Simulation summary

Compound  Symmetry  Theory  Remark  Result
La₄GeC₄  I-42d  r²SCAN  -  volume 20.3 Å³ per atom
wurtzite-stannite Cu₂HgGeS₄  -  r²SCAN  -  magnetic moment 0.00 μB per atom
In₂TeSeCl₂  Cm  optB86b-vdW  -  magnetic moment 0.00 μB per atom
CsAuO  I4/mmm  HSE06  -  calculated least direct gap 2.50 eV
MgHgPb  P4mm  r2SCAN, for the best-conducting or the mean polarisation  -  energy of the lowest plasmon for the best-conducting or the mean polarisation 10.72 eV
CaSc₂O₄  Fd-3m  r²SCAN  -  electronic permittivity 3.78; lowest optical vibration at Γ 158 cm⁻¹; highest vibration at Γ, with the longitudinal shift 672 cm⁻¹
ThTe4  P4/mcc  rev-vdW-DF2  -  volume 37.4 Å³ per atom
SrPd₂Ge₂  I4/mmm  r2SCAN, for the best-conducting or the mean polarisation  -  energy of the lowest plasmon for the best-conducting or the mean polarisation 14.12 eV
Li₂ZnGeSe₄  Pc  G0W0 with the Bethe-Salpeter equation (from r2SCAN)  -  energy of the lowest direct exciton by G0W0 and the Bethe-Salpeter equation 3.25 eV; calculated binding energy of the exciton that the optical gap counts 0.29 eV
Cs₂HgCl₄  P2₁/c  r²SCAN  -  density 3.97 g/cm³; energy above competing phases 9 meV/atom; cohesive energy 2.68 eV/atom
Li₄ZnN₂  Immm  optB86b-vdW  -  volume 13.1 Å³ per atom
Li₂Ca(O₂)₂  Pnnm  r²SCAN  without LO-TO splitting  highest zone-center phonon 908 cm⁻¹
ErTl  Pm-3m  r²SCAN  4f moments left out  magnetic moment 0.00 μB per atom
Mg₂Ni₂H₃  R-3m  r²SCAN  -  magnetic moment 0.00 μB per atom
Pb₄Er₄HgSe₁₁  C2/m  r²SCAN  -  density 7.64 g/cm³; energy above competing phases 15 meV/atom
Zr₂Te₃Cl₈  C2  HSE06 with spin-orbit coupling  -  share of the conduction edge's spins on one axis in HSE06 76 %; spin splitting at the conduction edge in HSE06 8 meV; band gap with spin-orbit coupling in HSE06 1.40 eV; spin splitting at the valence edge in HSE06 436 meV; linear coefficient of the conduction edge's spin splitting in HSE06 0.11 eV Å; overall share of the conduction edge's spins on one axis in HSE06 72 %